Computed values

Calculations on tetragonal Hf2MnPt9 (space group P4/mmm) with DFT (r2SCAN) yield a quadrupole coupling size (Mn) of 3.61 MHz and a highest NQR line (Mn) of 1.08 MHz.
Calculations on orthorhombic LaNiAg2 (space group Cmcm) with DFT (r2SCAN) yield a quadrupole coupling size (Ni) of 31.5 MHz, a highest NQR line (Ni) of 15.8 MHz, a field gradient Vzz (Ag) of 3.56 ×10²¹ V/m² and a field gradient's asymmetry (Ag) of 0.77.
With r2SCAN+rVV10, we obtain for InSn2Bi (space group R3m) a quadrupole coupling size (Bi) of 297 MHz and a highest NQR line (Bi) of 49.5 MHz.
Calculations on tetragonal ScTaRh2 (space group P4/mmm) with DFT (r2SCAN) yield a quadrupole coupling size (Ta) of 87.9 MHz, a highest NQR line (Ta) of 18.8 MHz, a field gradient Vzz (Rh) of 3.72 ×10²¹ V/m² and a field gradient's asymmetry (Rh) of 0.00.
Calculations on Ni9Al2Sb (space group P4/mmm) with DFT (r2SCAN) yield a quadrupole coupling size (Sb) of 79.0 MHz and a highest NQR line (Sb) of 23.7 MHz.
With r2SCAN+U+rVV10, we obtain for monoclinic CsMgMnBr5 (space group C2/c) a quadrupole coupling size (Mg) of 6.75 MHz, a highest NQR line (Mg) of 1.82 MHz, a field gradient Vzz (Mn) of -1.39 ×10²¹ V/m², a field gradient's asymmetry (Mn) of 0.74, a quadrupole coupling size (Mn) of 11.1 MHz and a highest NQR line (Mn) of 3.06 MHz.
Calculations on trigonal CuPdAsO6 (space group P-31c) with DFT (r2SCAN) yield a quadrupole coupling size (As) of 16.6 MHz, a highest NQR line (As) of 8.30 MHz, a field gradient Vzz (O) of -14.2 ×10²¹ V/m², a field gradient's asymmetry (O) of 0.05, a quadrupole coupling size (O) of 8.79 MHz and a highest NQR line (O) of 2.64 MHz.
Calculations on orthorhombic Y2NiRuAl (space group Imm2) with DFT (r2SCAN) yield a quadrupole coupling size (Al) of 13.0 MHz and a highest NQR line (Al) of 3.71 MHz.
With r2SCAN+U, we obtain for CuCo(PO4)2 (space group P21/m) a quadrupole coupling size (Co) of 151 MHz and a highest NQR line (Co) of 30.5 MHz.
Calculations on SrNiIn4 (space group Cmcm) with DFT (r2SCAN) yield a quadrupole coupling size (Ni) of 4.46 MHz and a highest NQR line (Ni) of 2.24 MHz.
With DFT (r2SCAN), we obtain for hexagonal TiMoIr6 (space group P-6m2) a quadrupole coupling size (Mo) of 1.49 MHz and a highest NQR line (Mo) of 0.447 MHz.
Calculations on orthorhombic CuScSnSeS2 (space group Cmcm) with DFT (r2SCAN) yield a quadrupole coupling size (Sc) of 6.78 MHz, a highest NQR line (Sc) of 1.44 MHz, a field gradient Vzz (Sn) of 5.72 ×10²¹ V/m², a field gradient's asymmetry (Sn) of 0.10, a field gradient Vzz (Se) of -9.89 ×10²¹ V/m² and a field gradient's asymmetry (Se) of 0.74.
With DFT (r2SCAN), we obtain for rhombohedral Ti8C4ON3 (space group R-3m) a quadrupole coupling size (N) of 0.150 MHz and a highest NQR line (N) of 0.133 MHz.
With DFT (r2SCAN), we obtain for monoclinic Na3Sc2SbS6 (space group C2/m) a quadrupole coupling size (Sb) of 32.4 MHz and a highest NQR line (Sb) of 9.69 MHz.
With r2SCAN+rVV10, we obtain for monoclinic Mg(NO3)2·2H2O (space group P21/c) a quadrupole coupling size (N) of 0.296 MHz and a highest NQR line (N) of 0.293 MHz.
With DFT (r2SCAN), we obtain for tetragonal Ni6AlSb (space group P4/mmm) a quadrupole coupling size (Sb) of 57.0 MHz and a highest NQR line (Sb) of 17.1 MHz.